Computed values

PBEsol run on AgLi5AlSn (R3m) finished: lattice constant a = 4.562 Å, lattice constant c = 22.37 Å
rev-vdW-DF2 run on cotunnite-type tin dichloride (Pnma), point defect Sb_{Sn}, 1 in every 8 substituted finished: net spin moment of the cell = 0.999 μB, largest spin moment on one atom = 0.333 μB
r2SCAN run on RuRhCoAl3 (Amm2) finished: energy of formation = -0.83 eV/atom
PBE+D3(BJ) run on BiSb3Te6 (Cm), two-dimensional (2D) nanosheet, 1-layer-thick film finished: ionization energy = 5.01 eV